First-principles data

| Compound | Symmetry | Method | Result |
|---|---|---|---|
| Am₅Ta₂O₁₂ | C2/m, no. 12 | HSE06 | calculated gap of one spin 4.65 eV |
| SrCuCoF₆ | C2, no. 5 | HSE06 | calculated least direct gap 3.54 eV |
| Mn2Pt2O7 | Fd-3m | r2SCAN+U | electrons per atom (filled shells, Mn 3d) 5.0; band centre from the Fermi level (filled shells, Mn 3d) -3.32 eV; electrons per atom (filled shells, Pt 5d) 7.5; band centre from the Fermi level (filled shells, Pt 5d) -3.99 eV; electrons per atom (filled shells, O 2p) 4.9; band centre from the Fermi level (filled shells, O 2p) -3.87 eV |
| KGdZnSe3 | Cmcm | r2SCAN+rVV10 | mean spins with what they induce (Gd) 7 μB |
| Y₄Cu₂S | C2/m, no. 12 | r2SCAN | net moment 0.0 μB per atom |
| Mg2BiH | Pnma | r2SCAN | energy above hull 30 meV/atom; cohesive energy 2.28 eV/atom; density 5.34 g/cm³; formation energy with spin-orbit coupling -0.252 eV/atom |
| K₂ZnO₂ | Ibam, no. 72 | r2SCAN | mean Bader charge (K) 0.81 e; mean Bader charge (Zn) 1.16 e; mean Bader charge (O) -1.38 e |
| Tl₂VIBr₅ | Imm2, no. 44 | r2SCAN+U+rVV10 | mean spins with what they induce (V) 1 μB |
| C₄H₈N₄ | P2₁/c, no. 14 | HSE06 | calculated least direct gap 6.30 eV; calculated band gap with spin-orbit coupling 6.30 eV |
| SrCaAuSi₃ | Fmmm, no. 69 | r2SCAN | energy of formation -0.7 eV per atom |
| KAuPSeS₂ | C2/m, no. 12 | r2SCAN+rVV10 | electrons per atom (filled shells, K 3p) 6.0; band centre from the valence band top (filled shells, K 3p) -13.15 eV; electrons per atom (filled shells, Au 5d) 9.6; band centre from the valence band top (filled shells, Au 5d) -3.16 eV; electrons per atom (filled shells, P 3p) 3.0; electrons per atom (filled shells, Se 4p) 4.6 |
| CuAl₂Se₃S | P1, no. 1 | r2SCAN | nearest neighbours (Al–S) 2.26 Å; nearest neighbours (Cu–S) 2.30 Å; nearest neighbours (Cu–Se) 2.39 Å |